| Compound | System | Functional | Remark | Result |
|---|---|---|---|---|
| wurtzite-structure AlN with 6.25% anion-site occupancy by oxygen and 2.08% charge-compensating metal-site vacancies | (0001) film at +1% biaxial strain, Al47N45O3 cell, lowest unconstrained path found for polarization reversal in 48 formula units | r²SCAN+rVV10 | - | transition-state volume per cation 21.24 Å³; (c/a)_TS 1.592; computed VBM–CBM gap (at the transition state) 4.07 eV |
| zb-GaN:Be,Ge with Be on 4.17% and Ge on 4.17% of cation sites | stress-free, one quasi-random Ga44Be2Ge2N48 cell | r²SCAN+rVV10 | - | volume per cation 22.29 Å³ |
| antipolar orthorhombic (Pbca) HfO2 with S on 3.12% of the anion sites | stress-free, Hf32O62S2 cell | r²SCAN+rVV10 | - | volume per cation 33.48 Å³ |
| wurtzite AlN with Ca on 16.7% of the cation sites and Si on 16.7% of the cation sites | (0001) film at -1% biaxial strain, one quasi-random Al32Ca8Si8N48 cell, lowest unconstrained path found for polarization reversal in 48 formula units | r²SCAN+rVV10 | - | transition-state volume per cation 22.13 Å³; (c/a)_TS 1.637; computed VBM–CBM gap (at the transition state) 2.83 eV |
| rock salt GaN with Mg on 16.7% of the cation sites and Sn on 16.7% of the cation sites | stress-free, one quasi-random Ga32Mg8Sn8N48 cell | r²SCAN+rVV10 | - | volume per cation 19.87 Å³ |
| wurtzite ZnO alloyed with Be at 25% of the cation sites | (0001) film at +1% biaxial strain, one quasi-random Zn36Be12O48 cell, lowest unconstrained path found for polarization reversal in 48 formula units | r²SCAN+rVV10 | - | transition-state volume per cation 21.25 Å³; (c/a)_TS 1.616; computed VBM–CBM gap (at the transition state) 2.06 eV |
| Zn-Zr co-doped h-BN-like AlN (8.33% Zn, 8.33% Zr of cation sites), constrained to be planar | clamped to the wurtzite phase's (0001) plane at -1% biaxial strain, one quasi-random Al40Zn4Zr4N48 cell | r²SCAN+rVV10 | - | volume per cation 19.60 Å³; c/a ratio 1.472; average in-plane normal stress, (σ_1 + σ_2)/2, tension positive -34.5 GPa |
| polar orthorhombic (Pca21) HfO2 with Sc on 12.5% of the cation sites and compensating vacancies on 3.12% of the O sites | (111) film at 0% biaxial strain, one quasi-random Hf28Sc4O62 cell, uniform polarization reversal through the tetragonal structure | r²SCAN+rVV10 | the tetragonal structure is distorted | transition-state volume per cation 33.12 Å³; computed VBM–CBM gap (at the transition state) 4.60 eV |
| rock salt AlN with Mg on 12.5% of the cation sites and compensating vacancies on 4.17% of the N sites | stress-free, one quasi-random Al42Mg6N46 cell | r²SCAN+rVV10 | - | volume per cation 16.99 Å³ |
| rock-salt AlN co-doped with 4.17 at.% Sr and 4.17 at.% Si (cation basis) | stress-free, one quasi-random Al44Sr2Si2N48 cell | r²SCAN+rVV10 | - | volume per cation 17.15 Å³ |
| Li-P co-doped h-BN-like AlN (4.17% Li, 4.17% P of cation sites), constrained to be planar | stress-free, one quasi-random Al44Li2P2N48 cell | r²SCAN+rVV10 | - | volume per cation 19.27 Å³; c/a ratio 1.258 |
| cadmium-doped ZnS, hexagonal BN-like polymorph with planarity enforced, 25% cation-site doping | stress-free, one quasi-random Zn36Cd12S48 cell | r²SCAN+rVV10 | - | volume per cation 41.12 Å³; c/a ratio 1.435 |